Computed values

DFT-PBE gives Al₃BP₄ in P4̄3m a lowest q = 0 optical phonon frequency ν_opt (minus sign if imaginary) of 157.1 cm^-1 and an average electronic part of the relative permittivity of 9.277.
DFT-PBE predicts that Pb₃HfTi₂O₉ in P4/mmm has a lowest q = 0 optical phonon frequency ν_opt (minus sign if imaginary) of -229.0 cm^-1.
SevenNet-0 (machine-learned potential) predicts that CsLaCl₄ in R3̄m (at p = 6 GPa) has a lowest q = 0 optical phonon frequency ν_opt (minus sign if imaginary) of 50.16 cm^-1.
r²SCAN+rVV10 predicts that ReAg2Cl6 in R-3 (remark: not the ground state) has a lowest q = 0 optical phonon frequency ν_opt (minus sign if imaginary) of 17.47 cm^-1.
SevenNet-l3i5+D3(BJ) (machine-learned potential) gives Ca₂TiSiO₆ in P4/mmm a lowest q = 0 optical phonon frequency ν_opt (minus sign if imaginary) of -55.11 cm^-1.
DFT-r2SCAN gives Sc₂AlN₃ in R3 a lowest q = 0 optical phonon frequency ν_opt (minus sign if imaginary) of 171.8 cm^-1.
DFT-PBEsol predicts that Ta2O5 in Cmmm (at 2.5 GPa) has a lowest q = 0 optical phonon frequency ν_opt (minus sign if imaginary) of 17.61 cm^-1 and an average electronic part of the relative permittivity of 5.470. Experiment gives Ta2O5 (phase not stated) at ambient pressure an electronic permittivity of 4.84 (from refractive index squared).
DFT-r2SCAN predicts that NiAs-type CuSn has a lowest q = 0 optical phonon frequency ν_opt (minus sign if imaginary) of 109.3 cm^-1.
MACE-MPA-0+D3(BJ) (machine-learned potential) predicts that magnesium germanium nitride in R3m (+1.6% equibiaxial strain in (0001), other strain components zero) has a lowest q = 0 optical phonon frequency ν_opt (minus sign if imaginary) of 149.6 cm^-1.
PET-OMat-S (machine-learned potential) gives CSi3 in P3m1 a lowest q = 0 optical phonon frequency ν_opt (minus sign if imaginary) of 158.5 cm^-1.
PET-OMAD-S (machine-learned potential) predicts that Nb3MoSi8 in P2/m has a lowest q = 0 optical phonon frequency ν_opt (minus sign if imaginary) of 144.4 cm^-1.
DFT-PBE gives YGe2NbO8 in I-4 a lowest q = 0 optical phonon frequency ν_opt (minus sign if imaginary) of 126.7 cm^-1.